- LiSn3Se4 [No. 139], (001) face: RPBE ΔE_CO* (RPBE) -0.14 eV, ΔE_COOH* (RPBE) 0.06 eV, E_ads(CO) − E_ads(COOH) (RPBE) -0.20 eV
- CoGa2Al6 [No. 189], B interstitial defect (B_i): r2SCAN meta-GGA binding energy (BE) of one additional B atom -0.38 eV, lattice volume expansion due to a single boron interstitial 6.5 Å3, difference in total cell magnetic moment (with minus without one interstitial B atom) 0.00 μB
- Zr6RuBi2 [No. 189], (21-30) face: r2SCAN meta-GGA surface energy σ 1.36 J/m2
- Ba2(O2)F2 [No. 12]: r2SCAN+rVV10 particle elongation (Gibbs–Wulff construction) 1.055, flatness of the Wulff polyhedron 1.14, fraction of the Wulff shape covered by the predominant {hkl} family 49 %, average surface energy of the equilibrium crystal shape 0.50 J/m2, 5 nm particle formation energy -3.098 eV/atom, sphericity (Wulff construction) 0.84
- tetragonal CaSi2: r2SCAN meta-GGA bulk modulus B0 66 GPa
- ZrNb2C2 [R-3m]: r2SCAN meta-GGA formation energy from the elements -0.75 eV/atom
- Ba2ZnMoO6 [Fm-3m]: r2SCAN meta-GGA volume per atom 13.3 Å³/atom
- Hf8Ti15RuO48 [No. 1]: r2SCAN meta-GGA volume per atom 11.5 Å³/atom
- Sc6Sb5Te [C2/m]: r2SCAN+rVV10 D_calc 5.54 g cm⁻³, formation energy ΔEcp relative to the most competing phases -3 meV/atom, E_coh 4.67 eV/atom, D(EF) 0.23 per eV per atom
- As2TeSe2 [No. 12]: DD-r2SCANH with spin-orbit coupling calculated band gap Eg 0.85 eV [experiment: As2TeSe2 (amorphous): optical gap = 1.0 eV (298 K, glass; edge at 15% transmission, 0.178 cm thick (absorption about 8 cm-1), optical transmission)]
- Sn3SiO5 [No. 9]: r2SCAN meta-GGA bulk modulus B0 30 GPa
- Sc5Te8 [No. 12]: r2SCAN+rVV10 particle elongation (Gibbs–Wulff construction) 1.11, flatness of the Wulff polyhedron 1.03, fraction of the Wulff shape covered by the predominant {hkl} family 43 %, average surface energy of the equilibrium crystal shape 0.54 J/m2, 5 nm particle formation energy -1.225 eV/atom, sphericity (Wulff construction) 0.92
- Ho4OsGe [No. 62]: r2SCAN+rVV10 (remark: 4f moments left out) net magnetization 0.00 μ_B/atom
- AgZnInTe3 [No. 8]: HSE06 hybrid DFT calculated smallest direct gap 1.01 eV
- Ba6SrHf(BO3)6 [No. 148]: HSE06 hybrid DFT calculated smallest direct gap 6.28 eV
- Ti4VSi3 [No. 140]: r2SCAN+rVV10 particle elongation (Gibbs–Wulff construction) 1, flatness of the Wulff polyhedron 1.06, fraction of the Wulff shape covered by the predominant {hkl} family 31 %, average surface energy of the equilibrium crystal shape 2.581 J/m2, 5 nm particle formation energy -0.511 eV/atom, sphericity (Wulff construction) 0.98